orthorhombic BaO3 (Aea2) was studied in r²SCAN, where its heat of formation equals -1.47 eV atom⁻¹.
Within r²SCAN, orthorhombic CaPtGa3 (Cmcm) is found to have an unscreened free-electron (Drude) plasma energy of 4.32 eV, a minimum Drude plasma frequency over polarization directions of 3.88 eV, a ħω of the lowest plasmon of 13.31 eV, a plasmonic quality factor −ε_1/ε_2 at 633 nm of 0.11, a solar absorptance of an opaque sample of 40 % and a luminous transmittance of a 10 nm thick film of 23 %.
monoclinic Y2Cr4Ga3C3 (C2/c) was studied in r²SCAN, where its 46 component of the elastic stiffness tensor in Voigt notation equals -0.1 GPa.
rhombohedral FeAl(BO3)2 (R-3) was studied in r²SCAN+U, where its average spin moment per Fe atom including induced moments equals 5 Bohr magnetons.